{"compound": "ZrSiO4", "space_group": "I41/amd", "system": "vacancy of O next to interstitial H, charge +1", "method": "r2SCAN", "remark": "such values missed their lab check; the H fills the vacancy; the frozen core may make Si's shifts 10 to 20% too large", "initial-state Si 2p core-level binding energy shift relative to the pristine crystal for an atom 1.6 Å from the defect center [eV]": 0.53, "initial-state Si 2p core-level binding energy shift relative to the pristine crystal for an atom 3.2 Å from the defect center [eV]": 0.31, "initial-state Si 2p core-level binding energy shift relative to the pristine crystal for an atom 4.0 Å from the defect center [eV]": 0.43}
{"compound": "beta-Si3N4", "space_group": "P63/m", "system": "Ti on Si's site next to a vacancy of N, charge +3, on the N site with 3 Si at 1.73 Å", "method": "r2SCAN", "remark": "such values missed their lab check; the frozen core may make Si's shifts 10 to 20% too large", "Si 2p ΔBE (initial state, defective minus perfect crystal, 2-atom average at 2.9 Å from the defect center) [eV]": 1.23, "Si 2p ΔBE (initial state, defective minus perfect crystal, 2-atom average at 3.3 Å from the defect center) [eV]": 1.42, "Si 2p ΔBE (initial state, defective minus perfect crystal, 2-atom average at 3.5 Å from the defect center) [eV]": 2.16}
{"compound": "hafnon (hafnium silicate)", "system": "N incorporated on the O sublattice next to F incorporated on the O sublattice, net charge 0 e", "method": "r2SCAN", "remark": "such values missed their lab check; the frozen core may make Si's shifts 10 to 20% too large", "initial-state Si 2p core-level binding energy shift relative to the pristine crystal for an atom 1.1 Å from the defect center [eV]": 0.00, "initial-state Si 2p core-level binding energy shift relative to the pristine crystal for an atom 4.7 Å from the defect center [eV]": 0.14, "initial-state Si 2p core-level binding energy shift relative to the pristine crystal for an atom 4.9 Å from the defect center [eV]": -0.12}